DFT results

Li2RhPtGa4 (R-3m), +1% biaxial strain in the (0001) plane by DFT-PBE → DOS within ~0.2 eV of E_F 0.330 states/eV per atom, E(ε) − E(0) 1.768 meV/atom, average of the two in-plane principal stresses (tension taken as positive) 2.008 GPa